Calculated properties

[HSE06 hybrid DFT] tetragonal TaCuZn2 (P4/mmm, no. 123), (110) facet, 5.9 Å thick film: calculated band gap = 0.00 eV
[r2SCAN meta-GGA] orthorhombic Ru6CoRhAl8 (Cmmm, no. 65): volume = 13.0 Å³ per atom